Computed values

With r2SCAN+rVV10, we obtain for K$_{4}$AuI$_{3}$ (Cmmm) a calculated energy band gap of 3.46 eV.
With r2SCAN, we obtain for SrLaAlSiO6 (F-43m, cubic) a calculated energy band gap of 4.95 eV.